optB86b-vdW on r²SCAN geometries predicts that Si in solid solution in W (wolfram) in Pm3̄n (remark: the same calculation in r2SCAN missed its lab check on differences between solutes) has an equilibrium Ea for diffusion via vacancies, from the ground-state site of 5.85 eV.
DFT-r2SCAN predicts that Ga in solid solution in Hf (hafnium metal) in P6₃/mmc (remark: this method missed its lab check on differences between solutes) has an equilibrium Ea for diffusion via vacancies, from the ground-state site of 3.36 eV.
optB86b-vdW on r²SCAN geometries gives Zn in solid solution in Zr (zirconium) in P6₃/mmc (remark: the same calculation in r2SCAN missed its lab check on differences between solutes) an equilibrium Ea for diffusion via vacancies, from the ground-state site of 2.96 eV.